First-principles data

Compound; Symmetry; System; Functional; Remark; Computed band-gap energy [eV]
Ru5Al2In; Cmmm; -; DFT (PBEsol); -; 0.0
Zn2Al2N2SO; Pm; using the Zn2Ga2N2SO cell parameters; PBE0-1/3; -; 3.4
YNi3B2; P6/mmm; using the YRh3B2 cell parameters; v2-sregTM; -; 0.0
Ba2HfBiO6; C2/m; -; DFT (r2SCAN); -; 0.0
HfFeCd4; F-43m; -; BLYP; not the ground state; 0.0
ordered Ag2Si0.5Ge0.5S3; Cm; at 8 GPa; MS1; -; 1.3
BiVCl6; R-3; -; PBEsol+DMFT; -; 0.6
Ta2TiSi2C5; P3m1; at 10 GPa; r2SCAN+rVV10; -; 0.0